According to PET-OMAD-S (machine-learned potential), ordered Al₂.₅Ga₁.₅N₃Sb (Cm, #8) has a compression modulus of 112 GPa.
According to HSE06, In3Ga3NP4As (P1) (+1.5% biaxial strain in the (010) plane) has a calculated bandgap of 0.86 eV.